Calculated properties

half-Heusler ScNiBi (110) surface [#216], spin-restricted / r²SCAN / ionization energy 3.79 eV
monoclinic Li4Ca3Si2N6 (010) surface [#12] / r²SCAN / ionization energy 2.94 eV
orthorhombic Tl4SI2 (041) surface [#55] / r2SCAN+rVV10 / ionization energy 5.01 eV
trigonal Ge3Te2S (10-12) surface [#164] / r2SCAN+rVV10 / ionization energy 4.37 eV